Simulation summary

crystal & symmetry & theory & net moment [μB/atom] \\
\hline
NiIrPt & P4/nmm & DFT-r2SCAN & 0.00 \\
Rb2SrNpO4 & P2/m & r2SCAN+U & 0.38 \\
CsRuH2F8 & C2/m & DFT-r2SCAN & 0.00 \\
MnCo5Ga2 & I4/mmm & DFT-r2SCAN & 1.31 \\
Fe4O3F5 & Cm & r2SCAN+U & 0.08 \\
MnTiV4O12 & C2 & r2SCAN+U & 0.39 \\
VZn3 & P4/mmm & DFT-r2SCAN & 0.00 \\
Y7Ru2Se2 & Imm2 & DFT-r2SCAN & 0.10 \\
Tl2Fe(CO3)2 & C2/m & r2SCAN+U+rVV10 & 0.00 \\
Sr2UN3 & Fddd & DFT-r2SCAN & 0.00 \\
KLi2OsBr8 & P-1 & r2SCAN+rVV10 & 0.00 \\
Y2Ni3IrGe4 & P-4m2 & DFT-r2SCAN & 0.00 \\
CoIr & P-6m2 & DFT-r2SCAN & 1.30 \\
Rb2CaUS4 & P2/m & r2SCAN+rVV10 & 0.25 \\
Na3Bi2NpS6 & C2/m & DFT-r2SCAN & 0.00 \\
Ca2NpTcN5 & Cmc21 & DFT-r2SCAN & 0.00 \\
W2Fe21P6 & Fm-3m & DFT-r2SCAN & 1.30 \\
Sc3CuN & Pm-3m & DFT-r2SCAN & 0.24 \\
MgCrPd14 & P4/mmm & DFT-r2SCAN & 0.14 \\
Sc2ZrZn9 & R-3m & DFT-r2SCAN & 0.00 \\
NaNpCl6 & C2/m & r2SCAN+rVV10 & 0.25 \\
MnH2C6O4S & C2/c & r2SCAN+rVV10 & 0.00 \\
Sr2CoSbO6 & I4/mmm & r2SCAN+U & 0.00 \\
Tl3AmSe3 & P21/m & r2SCAN+rVV10 & 0.86 \\
Pb5Cu(SeO3)4Cl4 & C2/c & DFT-r2SCAN & 0.00 \\
NbCo5 & Cmmm & DFT-r2SCAN & 1.08 \\
Ba3CdRuO6 & R-3c & DFT-r2SCAN & 0.18 \\
V2MoFe & P4/mmm & DFT-r2SCAN & 0.16 \\
Yb3Ni7B2 & P63/mmc & DFT-r2SCAN & 0.00 \\
EuZnH4 & Pnma & DFT-r2SCAN & 1.17 \\
K2PaPuSe4 & P2/m & r2SCAN+rVV10 & 0.88 \\
CaMnInCl5 & C2/c & r2SCAN+U+rVV10 & 0.00 \\